First-principles data

Task: estimate the r²SCAN result for monoclinic ordered Mg0.5Hg0.5S [No. 8].
Answer: d_NN(Mg–S) 2.45 Å and d_NN(Hg–S) 2.55 Å

Q: What does r²SCAN+rVV10 give for monoclinic Tl2ScSnSe4 [No. 10]?
A: The d_NN(Sc–Se) is 2.73 Å, the d_NN(Sn–Se) is 2.82 Å and the d_NN(Tl–Se) is 3.20 Å.

Q: What does r²SCAN give for tetragonal V2WAl [No. 123]?
A: The d_NN(V–Al) is 2.66 Å and the d_NN(V–W) is 2.66 Å.

Q: What does r²SCAN+rVV10 give for monoclinic RbPaBr5 [No. 15]?
A: The d_NN(Pa–Br) is 2.73 Å and the d_NN(Rb–Br) is 3.41 Å.

Task: estimate the r²SCAN result for orthorhombic YRh5Sb2 [No. 71].
Answer: d_NN(Rh–Sb) 2.51 Å and d_NN(Y–Rh) 3.22 Å

Q: What does r²SCAN give for monoclinic Li3YPu2S6 [No. 12]?
A: The d_NN(Li–S) is 2.71 Å, the d_NN(Y–S) is 2.74 Å and the d_NN(Pu–S) is 2.79 Å.

Q: What does r²SCAN give for rhombohedral SrIrPd2Al4 [No. 166]?
A: The d_NN(Ir–Al) is 2.54 Å, the d_NN(Pd–Al) is 2.57 Å and the d_NN(Sr–Al) is 3.34 Å.

Task: estimate the r²SCAN result for cubic K2NaZnF6 [No. 225].
Answer: d_NN(Zn–F) 1.93 Å, d_NN(Na–F) 2.20 Å and d_NN(K–F) 2.92 Å

Task: estimate the r²SCAN+rVV10 result for IrI2F2 [Cmmm].
Answer: d_NN(Ir–F) 1.99 Å and d_NN(Ir–I) 2.63 Å

Q: What does r²SCAN+rVV10 give for rhombohedral InGa2NpCl6 [No. 146]?
A: The d_NN(Ga–Cl) is 2.74 Å, the d_NN(Np–Cl) is 2.74 Å and the d_NN(In–Cl) is 3.06 Å.

Task: estimate the r²SCAN result for Nb10Ge6N [P-31m].
Answer: d_NN(Nb–N) 2.22 Å, shortest Nb–Nb bond length 2.65 Å and d_NN(Nb–Ge) 2.67 Å

Task: estimate the r²SCAN+rVV10 result for rhombohedral Cs4Sc3PaSe8 [No. 166].
Answer: d_NN(Sc–Se) 2.77 Å, d_NN(Pa–Se) 2.87 Å and d_NN(Cs–Se) 3.47 Å

Task: estimate the r²SCAN result for monoclinic LaCoN3 [No. 12].
Answer: shortest N–N bond length 1.17 Å, d_NN(Co–N) 1.66 Å and d_NN(La–N) 2.43 Å

Q: What does r²SCAN give for tetragonal Ti10CuSb5 [No. 97]?
A: The d_NN(Cu–Sb) is 2.61 Å, the shortest Ti–Ti bond length is 2.61 Å, the d_NN(Ti–Sb) is 2.75 Å and the d_NN(Ti–Cu) is 2.76 Å.

Q: What does r²SCAN give for tetragonal YIrPO [No. 129]?
A: The d_NN(Y–O) is 2.24 Å and the d_NN(Ir–P) is 2.36 Å.

Q: What does r²SCAN+U give for CsMn(CO3)2 [P-1]?
A: The d_NN(C–O) is 1.26 Å, the d_NN(Mn–O) is 1.94 Å and the d_NN(Cs–O) is 3.04 Å.

Task: estimate the r²SCAN result for orthorhombic Sr3Pd4As4 [No. 71].
Answer: d_NN(Pd–As) 2.47 Å, d_NN(Sr–As) 3.27 Å and d_NN(Sr–Pd) 3.28 Å

Task: estimate the r²SCAN result for tetragonal InPO4 [No. 141].
Answer: d_NN(P–O) 1.54 Å and d_NN(In–O) 2.21 Å

Task: estimate the r²SCAN result for monoclinic Y6PSe2S3 [No. 12].
Answer: d_NN(Y–S) 2.73 Å, d_NN(Y–P) 2.76 Å and d_NN(Y–Se) 2.90 Å

Q: What does r²SCAN give for orthorhombic AgCuCdCl4 [No. 74]?
A: The d_NN(Cu–Cl) is 2.47 Å, the d_NN(Ag–Cl) is 2.52 Å and the d_NN(Cd–Cl) is 2.64 Å.

Task: estimate the r²SCAN+rVV10 result for C14H6BiClN2O4 [P-1].
Answer: d_NN(C–H) 1.08 Å, d_NN(C–O) 1.23 Å, d_NN(C–N) 1.32 Å, shortest C–C bond length 1.36 Å, d_NN(Bi–O) 2.44 Å and d_NN(Bi–Cl) 2.53 Å

Q: What does r²SCAN+rVV10 give for monoclinic CaSbS2I [No. 12]?
A: The d_NN(Sb–S) is 2.47 Å, the d_NN(Ca–S) is 2.82 Å and the d_NN(Ca–I) is 3.02 Å.

Q: What does r²SCAN give for hexagonal BaSi3 [No. 194]?
A: The shortest Si–Si bond length is 2.46 Å and the d_NN(Ba–Si) is 3.43 Å.

Task: estimate the r²SCAN result for tetragonal NpOSe [No. 129].
Answer: d_NN(Np–O) 2.33 Å and d_NN(Np–Se) 3.03 Å

Task: estimate the r²SCAN result for tetragonal Ca2AlRuO6 [No. 123].
Answer: d_NN(Al–O) 1.88 Å, d_NN(Ru–O) 1.89 Å and d_NN(Ca–O) 2.68 Å

Task: estimate the r²SCAN result for RhCu8Zn6 [R-3].
Answer: shortest Cu–Cu bond length 2.46 Å, d_NN(Cu–Zn) 2.48 Å and d_NN(Rh–Zn) 2.50 Å

Q: What does r²SCAN give for orthorhombic Zr4TiZn [No. 65]?
A: The d_NN(Zr–Ti) is 2.96 Å and the d_NN(Zr–Zn) is 2.96 Å.

Q: What does r²SCAN give for monoclinic Tl3Cr2PuS6 [No. 12]?
A: The d_NN(Cr–S) is 2.44 Å, the d_NN(Pu–S) is 2.72 Å and the d_NN(Tl–S) is 3.10 Å.

Q: What does r²SCAN give for Li4AlOsO6 [C2]?
A: The d_NN(Al–O) is 1.91 Å, the d_NN(Os–O) is 1.96 Å and the d_NN(Li–O) is 2.03 Å.

Q: What does r²SCAN give for Cu12Zn3Si [P4/mmm]?
A: The shortest Cu–Cu bond length is 2.51 Å, the d_NN(Cu–Si) is 2.51 Å and the d_NN(Cu–Zn) is 2.56 Å.

Q: What does r²SCAN give for hexagonal SrZnSn [No. 194]?
A: The d_NN(Zn–Sn) is 2.64 Å, the d_NN(Sr–Sn) is 3.52 Å and the d_NN(Sr–Zn) is 3.53 Å.

Q: What does r²SCAN give for Ag6AuF12 [P-1]?
A: The d_NN(Au–F) is 1.95 Å and the d_NN(Ag–F) is 2.05 Å.